Simulation summary

Sm3NS3 [Pnma, #62] by G₀W₀@r²SCAN (remark: 4f levels left out) => lowest direct QP gap from one-shot GW starting from r2SCAN 2.50 eV, energy difference between the lowest direct and fundamental quasiparticle gaps (G₀W₀, r²SCAN starting point) 0.00 eV
Cd3BeTe4 [P-43m], start: r²SCAN by G₀W₀@r²SCAN => lowest direct QP gap from one-shot GW starting from r2SCAN 2.39 eV, energy difference between the lowest direct and fundamental quasiparticle gaps (G₀W₀, r²SCAN starting point) 0.00 eV
BeCdTe2 [Pna21, #33], start: r²SCAN by G₀W₀@r²SCAN => lowest direct QP gap from one-shot GW starting from r2SCAN 3.12 eV, energy difference between the lowest direct and fundamental quasiparticle gaps (G₀W₀, r²SCAN starting point) 0.00 eV